O2 adsorbate on the clean (110) surface of niobium, coverage 0.81 per nm², reacted: split into 2 × O (on Nb), 1 O-O bond opened; RPBE; length of the shortest adsorbate-to-surface O-Nb bond: 2.04 Å